derived from displacements and Berry phases for the dielectric response (r²SCAN+U) predicts that V6Mg2Cu4O21 (P1, #1) has a lowest polar vibration of 88 cm⁻¹.
derived from displacements and Berry phases for the dielectric response (r²SCAN+U) gives rhombohedral FeBiO3 (R3c, #161) a lowest polar vibration of 80 cm⁻¹.